DFT results

With PET-OMat-S (machine-learned potential), we obtain for Co2Ni2SiGe [P3m1] a second-order elastic constant C44 of 47.13 GPa.
Calculations on BaAuInAs2 [P3m1] with MACE-MPA-0 (machine-learned potential) yield a second-order elastic constant C44 of 13.97 GPa, a Poisson's ratio (Voigt–Reuss–Hill average) of 0.307, an isotropic aggregate VP of 3.083 km/s, a transverse elastic wave velocity in the polycrystal of 1.626 km/s and an elastic Debye temperature θD of 177.2 K.
Calculations on Pd4Ga3Si [R3] with PET-MAD-S 1.6 (machine-learned potential) yield a second-order elastic constant C44 of 50.04 GPa, a Poisson's ratio (Voigt–Reuss–Hill average) of 0.343, an isotropic aggregate VP of 4.637 km/s, a transverse elastic wave velocity in the polycrystal of 2.265 km/s and an elastic Debye temperature θD of 310.6 K.
With PET-OMat-S (machine-learned potential), we obtain for WPtTe4 [P-3m1] (remark: doubtful: it relaxed to a cell whose proportions differ from the given one's by over 8%) a second-order elastic constant C44 of 4.59 GPa.
Calculations on TiSiO4 (titanium orthosilicate) [P-421m] (fixed GeSiO4 cell) with rigid-ion Morse (force field) yield a second-order elastic constant C44 of 164.2 GPa.
With SevenNet-0 (machine-learned potential), we obtain for ScAlN2 [P3m1] (on the lattice of InAlN2) a second-order elastic constant C44 of 50.57 GPa, a Poisson's ratio (Voigt–Reuss–Hill average) of 0.288, an isotropic aggregate VP of 8.174 km/s, a transverse elastic wave velocity in the polycrystal of 4.462 km/s and an elastic Debye temperature θD of 626.2 K.
With RPBE, we obtain for Ag (metallic silver) a second-order elastic constant C44 of 35.27 GPa, a Poisson's ratio (Voigt–Reuss–Hill average) of 0.357, an isotropic aggregate VP of 3.315 km/s, a transverse elastic wave velocity in the polycrystal of 1.561 km/s and an elastic Debye temperature θD of 197.3 K. In experiments on it, the C44 is 46.1 GPa (fcc, 298 K), the Poisson's ratio is 0.38 (fcc), the longitudinal speed of sound is 3.65 km/s (isotropic), the transverse speed of sound is 1610 m/s (298 K) and the Debye temperature is 215 K (fcc, 298 K).
With PET-OMat-S (machine-learned potential), we obtain for HfSiS [P4/nmm] a second-order elastic constant C44 of 89.05 GPa, a Poisson's ratio (Voigt–Reuss–Hill average) of 0.213, an isotropic aggregate VP of 5.693 km/s, a transverse elastic wave velocity in the polycrystal of 3.438 km/s and an elastic Debye temperature θD of 442.5 K.
With PET-OMat-S (machine-learned potential), we obtain for CoNiCuAl3 [P4mm] a second-order elastic constant C44 of 113.3 GPa, a Poisson's ratio (Voigt–Reuss–Hill average) of 0.291, an isotropic aggregate VP of 6.352 km/s, a transverse elastic wave velocity in the polycrystal of 3.446 km/s and an elastic Debye temperature θD of 496.1 K.
Calculations on Al6P5N [P31m] with GFN1-xTB (tight binding) yield a second-order elastic constant C44 of 31.02 GPa, a Poisson's ratio (Voigt–Reuss–Hill average) of 0.285, an empirically estimated Vickers hardness of 5.470 GPa, an isotropic aggregate VP of 7.230 km/s, a transverse elastic wave velocity in the polycrystal of 3.962 km/s and an elastic Debye temperature θD of 485.9 K.
With MACE-MPA-0 (machine-learned potential), we obtain for Ag2CuSn [I-4m2] a second-order elastic constant C44 of 19.91 GPa, a Poisson's ratio (Voigt–Reuss–Hill average) of 0.413, an isotropic aggregate VP of 3.138 km/s, a transverse elastic wave velocity in the polycrystal of 1.207 km/s and an elastic Debye temperature θD of 156.0 K.
Calculations on 3R-copper indium oxide with PET-MAD-S 1.6 (machine-learned potential) yield a second-order elastic constant C44 of 17.67 GPa, a Poisson's ratio (Voigt–Reuss–Hill average) of 0.375, an isotropic aggregate VP of 5.346 km/s, a transverse elastic wave velocity in the polycrystal of 2.388 km/s and an elastic Debye temperature θD of 335.6 K.
Calculations on Y2Mn2N3Cl3 [P-6m2] with PET-OMat-S (machine-learned potential) yield a second-order elastic constant C44 of 13.11 GPa.
Calculations on Cs2MoCl3Br3 [R3m] with PET-OMat-S (machine-learned potential) yield a second-order elastic constant C44 of 3.45 GPa, a Poisson's ratio (Voigt–Reuss–Hill average) of 0.298, an isotropic aggregate VP of 1.952 km/s, a transverse elastic wave velocity in the polycrystal of 1.047 km/s and an elastic Debye temperature θD of 105.7 K.
With bond-order (force field), we obtain for wurtzite CdTe [P63mc] a second-order elastic constant C44 of 14.11 GPa, a Poisson's ratio (Voigt–Reuss–Hill average) of 0.313, an isotropic aggregate VP of 3.151 km/s, a transverse elastic wave velocity in the polycrystal of 1.644 km/s and an elastic Debye temperature θD of 168.8 K. Measurements on CdTe (F-43m) find a Poisson's ratio of 0.4. Measurements on CdTe (phase not stated) find a Debye temperature of 158 K (bulk value). Measurements on CdTe (zincblende, F-43m) find a longitudinal speed of sound of 3.4 km/s (300 K) and a transverse speed of sound of 1.7 km/s (300 K).
With SevenNet-0 (machine-learned potential), we obtain for ZrMo3N4 [P-3m1] a second-order elastic constant C44 of 105.5 GPa, a Poisson's ratio (Voigt–Reuss–Hill average) of 0.347, an isotropic aggregate VP of 7.602 km/s, a transverse elastic wave velocity in the polycrystal of 3.683 km/s and an elastic Debye temperature θD of 560.1 K.